crystal & symmetry & functional & mean electron effective mass [electron masses] & lab value \\
\hline
ZrMgN2 & I41/amd, no. 141 & r²SCAN & 0.29 & - \\
K2Pu2ZrSe6 & C2/m & r2SCAN+rVV10 & 5.10 & - \\
NbTlLiCl6 & P-31c, no. 163 & r2SCAN+rVV10 & 1.90 & - \\
Sc2OBr3 & C2/m, no. 12 & r2SCAN+rVV10 & 3.10 & - \\
ordered K2CdSn0.5Ge0.5 & Amm2, no. 38 & r²SCAN & 0.54 & - \\
Sc2PuBr6 & C2/m & r2SCAN+rVV10 & 11.00 & - \\
IrAgS2 & P63/mmc, no. 194 & r²SCAN & 0.35 & - \\
SnRhPtO6 & P42nm, no. 102 & r²SCAN & 9.30 & - \\
ordered NaLiPS3 & C2/m, no. 12 & r²SCAN & 0.54 & - \\
Na2MnI2Cl2 & C2/m & r2SCAN+U+rVV10 & 3.00 & - \\
RbAuTe & Pmma & r2SCAN+rVV10 & 0.41 & - \\
CoCaRbCl5 & C2/c, no. 15 & r2SCAN+U+rVV10 & 17.00 & - \\
copper(I) bromide & P63/mmc, no. 194 & r²SCAN & 0.20 & CuBr (F-43m): electron mass = 0.28 m_e \\
CdMg5O6 & C2/m, no. 12 & r²SCAN & 0.35 & - \\
LiRbSbCl6 & P312, no. 149 & r2SCAN+rVV10 & 6.60 & - \\
beta-hafnium nitride iodide & - & r2SCAN+rVV10 & 0.93 & - \\